DFT results

Ti₂FeCu in P4/mmm, No. 123; HISS; volume: 13 Å³ per atom